Computed values

formula & case & theory & remark & result \\
\hline
unsupported (111) nanosheet comprising 5 cationic layers of orthorhombic Pca21-Hf0.5Zr0.5O2 & polar axis c, Hf and Zr in alternate planes, in-plane lattice relaxed, with areas as cut, with 1 × (OH⁻ added on the positive face and H⁺ added on the negative face) per 45 Å² cell & r2SCAN+rVV10 & not checked against measurements; sensitive to the arrangement of H; the k-mesh can miss a band edge & electron affinity from the bulk CBM at the positive polar surface 2.03 eV; electron affinity of the P− face measured from the bulk EC 1.92 eV \\
vacuum-separated HfO2 (110) slab containing 8 cation layers and constructed from the monoclinic structure (space group P21/c) & 1 O per face in a 38 Å² surface unit cell, each replaced with 2 Cl & r2SCAN+rVV10 & not checked against measurements; the k-mesh can miss a band edge & electron affinity E_vac − EC (bulk EC, avg. of both faces) 4.30 eV \\
vacuum-separated ZrO2 (101) slab containing 3 cation layers and constructed from the monoclinic structure (space group P21/c) & unpassivated & one-shot HSE06 on r2SCAN+rVV10 orbitals and geometries & not checked against measurements; it may have no barrier to the lower form; only metastable; the k-mesh can miss a band edge & electron affinity E_vac − EC (bulk EC, avg. of both faces) 3.00 eV \\
a free-standing (110) film of 4 cation layers cut from rutile (P42/mnm) TiO2 & 2×1 cell, with 2 NH3 taken up on each face per 38 Å² cell & r2SCAN+rVV10 & not checked against measurements; sensitive to the arrangement of H; the k-mesh can miss a band edge & electron affinity E_vac − EC (bulk EC, avg. of both faces) 2.32 eV \\
free-standing α-Al2O3(0001) slab (corundum, R-3c) with 5 cation layers & indices based on a 4.8 × 4.8 × 13.0 Å unit cell, bare surfaces & HSE06 on r2SCAN+rVV10 geometries & not checked against measurements; the k-mesh can miss a band edge & electron affinity E_vac − EC (bulk EC, avg. of both faces) -0.67 eV \\